With r2SCAN meta-GGA, we obtain for Ir-193 Moessbauer spectrometry of La<sub>3</sub>Mg<sub>3</sub>IrAu<sub>2</sub> in #189 a QS(Ir) of -1.68 mm/s, an Ir-site V<sub>zz</sub> of -10.9 ×10²¹ V/m² and an electric field gradient asymmetry η at the iridium nucleus of 0.00.
With r2SCAN meta-GGA, we obtain for Al4CON2 in I-42m a largest linear electro-optic coefficient of 0.74 pm/V, a maximum n³r of 7.38 pm/V and a maximum n³r/ε with ε along the applied field of 0.80 pm/V.
Calculations on the Hf(0001)–HfC(110) interface with r2SCAN+rVV10 yield a reversible work per unit area to separate the interface into two free surfaces of 4.72 J/m2, a work of adhesion W<sub>ad</sub> (at most 2γ_metal) of 4.33 J/m2 and a Young contact angle θ<sub>Y</sub> of 0 °.
With r2SCAN meta-GGA, we obtain for Nd3Os4Ge13 in Pm-3n an Os-site V<sub>zz</sub> of 5.51 ×10²¹ V/m², an electric field gradient asymmetry η at the osmium nucleus of 0.00, a magnitude of the Os quadrupole coupling constant of 115 MHz and a highest pure quadrupole resonance frequency of osmium of 57.3 MHz.
With r2SCAN meta-GGA, we obtain for Ir-193 Moessbauer spectrometry of CaIrAsO<sub>6</sub> in #163 a QS(Ir) of -3.48 mm/s, an Ir-site V<sub>zz</sub> of -22.6 ×10²¹ V/m² and an electric field gradient asymmetry η at the iridium nucleus of 0.00.
Calculations on SrIrF<sub>5</sub> in #15 with r2SCAN meta-GGA yield a magnitude of the Ir quadrupole coupling constant of 484 MHz and a highest pure quadrupole resonance frequency of iridium of 274 MHz.
Calculations on monoclinic KGaP4O12 in C2/m, monoclinic (at 300 kelvin) with r2SCAN meta-GGA yield a κ<sub>lat</sub> of 1.6 W/m·K, a phonon thermal conductivity of the isotopically pure crystal of 1.6 W/m·K, a κ<sub>lat</sub> (grain size 100 nm) of 1.5 W/m·K, a lattice component of thermal diffusivity of 0.91 mm²/s and a heat-capacity-weighted anharmonic linewidth-to-frequency ratio in percent of 2.5.
With r2SCAN+rVV10 with HSE06 band edges, we obtain for a nickel-for-bismuth substitution in SrBi<sub>2</sub>O<sub>4</sub> in #12 (site 4i at 0.42 0 0.73, in the growth that favours it most) (remark: further charges may be stable) an E<sub>f</sub>(q = +3, E<sub>F</sub> = E<sub>VBM</sub>) of 0.78 eV and an E<sub>f</sub>(q = +1, E<sub>F</sub> = E<sub>VBM</sub>) of 0.38 eV.
With r2SCAN + SOC, we obtain for Rh<sub>2</sub>CrGa in #139 a local orbital moment on Cr with [0 1 0.10] as the spin quantisation axis of 0.018 Bohr magnetons and an orbital magnetic moment of chromium with spins along the a axis of 0.015 Bohr magnetons.
With r2SCAN meta-GGA, we obtain for LaIr2Zn2 in P4/mmm a magnitude of the Ir quadrupole coupling constant of 570 MHz and a highest pure quadrupole resonance frequency of iridium of 285 MHz.
Calculations on ZrMn<sub>2</sub>Ni<sub>9</sub> in #123 with r2SCAN + SOC yield a magnetocrystalline anisotropy K of -0.16 MJ/m³ and a MAE of -0.024 meV per magnetic atom.
Calculations on a nitrogen-for-oxygen substitution in NaY(PO<sub>4</sub>)F in #12 (site 8j at 0.19 0.32 0.65, in the growth that favours it most) with r2SCAN with HSE06 band edges yield a defect formation energy at mid-gap of 1.51 eV.